First-principles data

- In2Al2AsSb3 (Cm): PBE0 calculated widest gap near the Fermi level 0.828 eV, calculated gap between filled and empty levels 0.828 eV
- MoTaB (001) (Cmcm), 7.9 Å thick film: DFT (r2SCAN) mean distance to the nearest neighbour 2.213 Å, distance between the film's outermost nuclei 6.165 Å, shortest distance between two atoms 1.776 Å
- InPtMg2Sr (I4mm), neutral magnesium on the platinum site (Mg_Pt), relative to the pure elements, supercell of 25 atoms: SevenNet-l3i5 (machine-learned potential) formation energy 2.32 eV
- FeAuF6 (P-1): rev-vdW-DF2 magnetic moment 0.52 μB/atom